Computed values

compound  symmetry  method  result
Cs2AgAsI6  Fm-3m  r2SCAN+rVV10  conduction-band effective mass 0.19 mₑ
AgFe<sub>2</sub>Cl<sub>6</sub>  C2, monoclinic  HSE06 hybrid DFT  magnitude of the largest Fe magnetic moment within atomic spheres 3.90 μB; magnitude of the largest Cl magnetic moment within atomic spheres 0.17 μB
FeRuIrSi  F-43m, cubic  r2SCAN meta-GGA  volume-normalized absorption cross section of a small nanosphere in water (400–700 nm) 7.9 μm²/μm³; volume-normalized absorption cross section of a small nanosphere in water (700–1350 nm) 4.0 μm²/μm³
MgSc<sub>5</sub>Se<sub>8</sub>  F-43m, cubic  r2SCAN+rVV10  Mg–Se nearest-neighbor distance 2.55 Å; Sc–Se nearest-neighbor distance 2.56 Å